According to r²SCAN, Cr6C5 (No. 12) has a Debye characteristic temperature from elastic data of 742.2 K.
At the r²SCAN level, Hf3NiN (Cmcm) shows a Debye characteristic temperature from elastic data of 370.7 K.
At the optPBE-vdW level, InGaSe2 (P4/mmm) shows a Debye characteristic temperature from elastic data of 197.0 K.
According to PBEsol, Mg5SeTe4 (I-4) has a Debye characteristic temperature from elastic data of 192.0 K.
According to r²SCAN, CaLa3Se4 (No. 65) has a Debye characteristic temperature from elastic data of 273.1 K.
At the r²SCAN level, Ag5Pd3 (No. 10) shows a Debye characteristic temperature from elastic data of 252.6 K.
At the vdW-DF-C09 level, Li2SiTe3 (No. 44) shows a Debye characteristic temperature from elastic data of 169.7 K.
According to r²SCAN, Al6N5As (R3) has a Debye characteristic temperature from elastic data of 766.1 K.